Computed values

Calculations on Y₂ZnSe₄ (Cmcm, No. 63) with r2SCAN+rVV10 yield a V/N of 28.1 Å³/atom. Calculations on CsGaTe₂ (C2/c, No. 15) with r2SCAN+rVV10 yield a V/N of 39.6 Å³/atom. With r²SCAN, we obtain for Cs₃VS₄ (Pnma, No. 62) a G of 6 GPa and a tensile modulus of 16 GPa. Calculations on CaMg₂Al₆O₁₂ (P6̄, No. 174) with HSE yield an ε_∞ of 3.14, a lowest zone-centre optical mode frequency of 92 1/cm and a highest zone-centre vibrational frequency including the LO shift of 842 1/cm.